Calculations on the Y_Zr-Al_Si associate in zircon (ZrSiO4) with HSE (remark: the host may rearrange around Al_Si–Y_Zr(+1)) yield a binding energy Eb for Fermi level at the valence band maximum (positive = bound) of 0.11 eV. With r²SCAN, we obtain for Se on P's site next to a vacancy of In in zinc-blende InP [F-43m] (remark: Se_P–v_In can rearrange into a lower defect; v_In can rearrange into a lower defect) a binding energy Eb for Se_P (q = +1) + v_In (q = -1) -> (Se_P–v_In) (q = 0) (positive = bound) of 0.94 eV, a binding energy Eb for Se_P (q = +1) + v_In (q = -2) -> (Se_P–v_In) (q = -1) (positive = bound) of 1.17 eV and a binding energy Eb for Se_P (q = +1) + v_In (q = -3) -> (Se_P–v_In) (q = -2) (positive = bound) of 1.39 eV. With r2SCAN+rVV10 with HSE06 band edges, we obtain for O on S's site in rock-salt BaS [Fm-3m] a (+1/+2) defect level above the top of the valence band of 0.31 eV, a (+1/+2) defect level below the bottom of the conduction band of 2.81 eV, a (0/+1) defect level above the top of the valence band of 0.44 eV and a (0/+1) defect level below the bottom of the conduction band of 2.68 eV. With HSE, we obtain for Pm_Ca in CaLaAgTe3 [P21/m] (remark: 4f levels left out) a (0/+1) defect level above the top of the valence band of 1.23 eV and a (0/+1) defect level below the bottom of the conduction band of 0.03 eV. With HSE06 on a learned potential's paths, we obtain for Cl hopping between interstitial positions in La3Si2O8Cl [C2/c] (ion charge: -1, path: the easiest) an Em of 0.15 eV. With r²SCAN, we obtain for a BaCu3InS4(110) slab [Ama2] (outermost layer 3 S, subsurface CuS) an E_surf of 0.38 J/m2. With r²SCAN, we obtain for a HfFeRhGa(100) slab [F-43m] (outermost layer FeRh, subsurface HfGa) a vacuum work function of 4.28 eV. With HSE, we obtain for the v_Si-B_Si associate in zinc-blende SiGe (alloy in an ordered configuration) (remark: B_Si–v_Si can rearrange into a lower defect; B_Si(-1) can rearrange into a lower defect) a binding energy Eb for B_Si (q = -1) + v_Si (q = +1) -> (B_Si–v_Si) (q = 0) (positive = bound) of 0.45 eV, a binding energy Eb for B_Si (q = -1) + v_Si (q = 0) -> (B_Si–v_Si) (q = -1) (positive = bound) of 0.20 eV and a binding energy Eb for B_Si (q = -1) + v_Si (q = -1) -> (B_Si–v_Si) (q = -2) (positive = bound) of -0.26 eV. With r2SCAN+rVV10 with HSE06 band edges, we obtain for F_Se in GeAsSe [Pnna] a zero-phonon line energy E_ZPL for capture of a hole by the defect with charge 0 of 1.16 eV, a structural relaxation energy after a defect of charge 0 captures a hole of 0.62 eV, a mean phonon energy ħω for hole capture at q = 0 of 13 meV, a lower limit of the Huang-Rhys parameter for hole capture at q = 0 of 49.4, a classical activation barrier to radiationless hole capture at a centre of charge 0 of 0.12 eV and a luminescence band maximum for radiative capture of a hole by the defect with charge 0 of 0.54 eV. With r²SCAN, we obtain for v_Ir (q = 0) in Ir2Si [Pnma] (4c site (0.02, 0.25, 0.2), under Ir-rich conditions) an energy of formation of 0.89 eV. Calculations on the (11-20) surface of YBi2ScO6 [R3] (ending in O over O and O, from the bulk band edges) with HSE yield a VBM depth below vacuum of 6.98 eV. With r2SCAN+rVV10, we obtain for a KBiP2S7(110) slab [P21/c] (outermost layer S, subsurface S, from the bulk band edges) a CBM depth below vacuum of 3.57 eV. With HSE, we obtain for the Y_Hf-N_O associate in monoclinic HfO2 [P21/c] (remark: the host may rearrange around N_O–Y_Hf(+5); N_O–Y_Hf(+5) may not be converged; N_O(+5) may not be converged) a binding energy Eb for N_O (q = +5) + Y_Hf (q = 0) -> (N_O–Y_Hf) (q = +5) (positive = bound) of 1.35 eV. Calculations on a Cu3SnF8(101) slab [C222] (outermost layer CuF2, subsurface CuSnF4) with r²SCAN yield a magnetization integrated within the sphere around each topmost Cu atom of 0.56 μ_B. With PBE0, we obtain for the F_i-N_O associate in baddeleyite (ZrO2) (remark: N_O–F_i(+6) can rearrange into a lower defect; the host may rearrange around N_O–F_i(+6); N_O–F_i(+6) may not be converged; N_O–F_i can rearrange into a lower defect; F_i(+1) can rearrange into a lower defect; F_i can rearrange into a lower defect) a binding energy Eb for N_O (q = +5) + F_i (q = +1) -> (N_O–F_i) (q = +6) (positive = bound) of 1.61 eV. With r2SCAN+rVV10, we obtain for a stannite-type Cu2CdSnTe4(101) slab (outermost layer a half-occupied layer of Cd, subsurface Te) an E_surf of 0.56 J/m2. With r²SCAN, we obtain for Sn migration by the interstitial mechanism in LiTaO3 [R3c] (rhombohedral, charge +4) (remark: In r2SCAN the search met a form with two or more host atoms on other elements' sites, 2.0 eV under the path's top) an E_mig for 3D diffusion of 4.02 eV. Calculations on the S_O-N_O associate in monoclinic Ga2O3 with HSE yield a binding energy Eb for Fermi level in the middle of the gap (positive = bound) of 1.35 eV, a binding energy Eb for Fermi level at the conduction band minimum (positive = bound) of 0.04 eV and a binding energy Eb for neutral defects (positive = bound) of 0.03 eV. Calculations on the (110) surface of LiTa3O8 [C2/c] (ending in O over O, from the bulk band edges) with r²SCAN yield a CBM depth below vacuum of 5.40 eV. Calculations on a CaNiPt(110) slab [Imma] (outermost layer a half-occupied layer of Ca, subsurface NiPt) with r²SCAN yield an E_surf of 1.39 J/m2. Calculations on a U2PtC2(001) slab [I4/mmm] (outermost layer a half-occupied layer of Pt, subsurface U) with r²SCAN yield a magnetization integrated within the sphere around each topmost U atom of 1.50 μ_B. Calculations on a La2MgGa7(001) slab [P-4m2] (outermost layer a half-occupied layer of Ga, subsurface MgGa) with r²SCAN yield a vacuum work function of 4.24 eV. With DD-RSH-CAM, we obtain for v_Ba in KBaYSi2O7 [P21/c] a (+1/+2) defect level above the top of the valence band of 0.83 eV, a (+1/+2) defect level below the bottom of the conduction band of 7.80 eV, a (0/+1) defect level above the top of the valence band of 2.01 eV, a (0/+1) defect level below the bottom of the conduction band of 6.62 eV, a (-1/0) defect level above the top of the valence band of 2.23 eV and a (-1/0) defect level below the bottom of the conduction band of 6.41 eV. With r2SCAN with HSE06 band edges, we obtain for Y4C7 [P21/c] a p-type pinning energy E_pin(p) − E_VBM of 0.26 eV and an n-type pinning energy below the conduction band minimum of -0.68 eV. Calculations on a UCr5P3(001) slab [P21/m] (outermost layer 2 Cr, subsurface P and, on the other side, outermost layer U, subsurface Cr) with r²SCAN yield a mean E_surf of 1.64 J/m2 and an average of the principal surface stresses (mean of both faces, tension positive) of -0.9 N/m. With r2SCAN with HSE06 band edges, we obtain for F_O in YBS3O12 [C2/c] (8f site at (0.02, 0.11, 0.12), most favorable growth conditions for the defect) a defect formation energy at the valence band maximum (q = +1) of -1.74 eV, a defect formation energy at the valence band maximum (q = 0) of 1.48 eV and a defect formation energy at the valence band maximum (q = -1) of 4.85 eV. With HSE, we obtain for Sn hopping between interstitial positions in CdTe (2+ charge state) an E_mig for 3D diffusion of 0.90 eV. With r2SCAN with HSE06 band edges, we obtain for v_O in Li4InAsO6 [C2] (4c site (0.22, 0.15, 0.28), most favorable growth conditions for this defect) (remark: further charges may be stable) a defect formation energy at the valence band maximum (q = +2) of -4.09 eV, a defect formation energy at the valence band maximum (q = +1) of -1.40 eV, a defect formation energy at the valence band maximum (q = 0) of 1.14 eV, a defect formation energy at the valence band maximum (q = -1) of 5.49 eV and a defect formation energy at the valence band maximum (q = -2) of 9.87 eV. With r²SCAN, we obtain for v_Au (q = 0) in Heusler TbAu2In (Au-rich growth conditions) a ΔEf without atomic relaxation of 0.99 eV. With r2SCAN+U+rVV10, we obtain for CuMnBr3 [P21/m] an energy above the hull (EAH) of 34 meV per atom and a ρ_calc of 4.84 g/cm3. Calculations on N on O's site in CaZrSi2O7 [C2] (site 2b at 0 0.23 0.5, in the growth that favours it most) with r2SCAN with HSE06 band edges yield an energy of defect formation with the Fermi level at the gap centre of 1.44 eV. With r²SCAN, we obtain for a TiAu2(110) slab [I4/mmm] (outermost layer TiAu2, subsurface TiAu2) a vacuum work function of 4.75 eV.